r2SCAN run on Mn₂Ni₅Si [P4/mmm], neutral manganese vacancy (V_Mn) finished: vacancy-induced Δμ_tot = -4.37 μ_B
r2SCAN run on CaFe2O4-type strontium yttrium oxide, neutral strontium vacancy (V_Sr) (remark: unsure) finished: vacancy-induced Δμ_tot = 0.00 μ_B